Computed values

4H-silicon carbide, Au_Si center, charge-state-specific ground-state geometry | HSE06 (remark: it may have changed its form; not checked against measurements) | formation enthalpy change of the defect in charge state +1 with +2% equibiaxial strain in the (001) plane, Fermi energy at the valence-band edge: -338 meV
(Sr, Ti)-codoped w-GaN with Sr on 4.17% and Ti on 4.17% of cation sites, unstressed, disorder represented by a single Ga44Sr2Ti2N48 quasirandom cell | r2SCAN+rVV10 (remark: not checked against measurements) | lattice parameter a: 3.214 Å | c-axis lattice constant: 5.210 Å
spinel CuRh2S4 (space group Fd-3m) | r2SCAN | lattice parameter a: 9.805 Å; vs observed: a = 9.72 Å (spinel)
gas-phase oxidative addition Ir(C2H4)Cp + HI → IrH(C2H4)CpI | ωB97X-D3(BJ) | I–H distance in the product (broken bond): 2.77 Å | BO_Mayer(I–H) of the broken bond in the product: 0.04 | d(Ir–I) of the new bond in the product: 2.62 Å | Ir-I Mayer BO (bond formed, product): 0.81 | d(Ir–H) of the new bond in the product: 1.57 Å | Ir-H Mayer BO (bond formed, product): 0.83
CsCl-type LiPd, relaxed using the r2SCAN functional | PBEsol | ρλ at constant λ: 9.34 ×10⁻¹⁶ Ω m²
one Co atom on suspended graphene with a C mono-vacancy under 2% tensile biaxial strain, adsorption site, 71-atom periodic sheet | r2SCAN+rVV10 | work function on the side with the atom: 4.25 eV
non-crystalline AlN, one H2O molecule, energetically preferred site in one glass model, centered 2.11 Å from the nearest atom of the unperturbed network, closest approach H–N at 1.39 Å | r2SCAN on r2SCAN+rVV10 geometries (remark: not checked against measurements; a learned potential made the glass; for the intact gas, which may also react with the glass) | ΔE_sol (free gas → dissolved state, negative if exothermic): 0.94 eV
amorphous Ga2O3 (a-Ga2O3), Ga atom (neighbours O at 1.94, 1.95, 1.95 and 2.05 Å; H at 1.62 Å; nearest metal Ga at 2.93 Å; 1.62 Å from the defect) at an O vacancy holding one H (charge -1; as H on metal; the missing O was bonded to 3 Ga; nearest metals Ga at 1.6 Å, Ga at 1.9 Å, Ga at 2.4 Å, Ga at 3.2 Å and Ga at 3.5 Å) | HSE06 on r2SCAN geometries (remark: such values missed their lab check; a learned potential made the glass; metals trap two of the electrons, and in HSE06 such forms are almost never as stable as charge +1) | ⁷¹Ga quadrupolar coupling constant C_Q: 16.9 MHz | electric-field-gradient (EFG) asymmetry η: 0.60
orthorhombic (oIII, Pca2_1) ZrO2 with 6.25% of its oxygen sites left vacant without charge compensation, lowest unconstrained ferroelectric switching pathway identified for 32 f.u., Zr32O60 supercell, zero external stress | HSE06 on r2SCAN+rVV10 geometries (remark: not checked against measurements; the saddle is unconfirmed; its saddle is one of uniform reversal; a path that begins at a vacancy wasn't tried) | ferroelectric switching barrier: 37.2 meV per formula unit
diamond (carbon), Fe_i center, defect charge -1, spin moment 1 μB, phonon-electron scattering not included | r2SCAN + T-matrix and Boltzmann transport (remark: this method missed its lab check on dopants that give free carriers; leaves out scattering by the defect's spin or reorientation; rough, as its spin state depends on the k-points) | κL at 300 K with 1 × 10¹⁷ defects/cm³: 2300 W/m-K | κL at 300 K with 1 × 10¹⁸ defects/cm³: 2030 W/m-K | lattice thermal conductivity κl (300 K, 1e19 defects/cm³): 1050 W/m-K | lattice thermal conductivity at 300 K for a defect concentration of 1 × 10²⁰ cm⁻³: 258 W/m-K
baddeleyite-type hafnium oxide, nearest-neighbor Va_O–Ti_Hf pair, charge -1, spin 1/2, on the O site with 3 Hf at a mean 2.08 Å, about C1 symmetry, nucleus: O with 3 Hf at 2.10 to 2.22 Å and 1 Ti at 2.19 Å, 2.19 Å from the atom with the most spin | PBEsol on HSE06 geometries | ¹⁷O isotropic hyperfine coupling constant: 2.71 MHz | ¹⁷O dipolar hyperfine coupling T (A∥ = a_iso + 2T): 1.49 MHz | e²qQ/h for ¹⁷O: 0.81 MHz | Voronoi spin population of the atom: 0.019 electrons
amorphous In-Zn-O with In:Zn = 1:1, H atom (of a hydroxyl; nearest O at 0.989 and 1.71 Å; its O has In at 2.14 Å (which has 6 O), In at 2.19 Å (6 O), In at 2.39 Å (6 O)) at an O vacancy holding two H (charge +2; as one H on metal and a hydroxyl; the missing O was bonded to 4 In; nearest metals In at 2.0 Å, In at 2.1 Å, In at 2.4 Å, In at 2.6 Å and In at 3.5 Å) | r2SCAN (remark: such values missed their lab check, which had only other elements; a learned potential made the glass) | C_Q(²H): 0.219 MHz | electric-field-gradient (EFG) asymmetry η: 0.03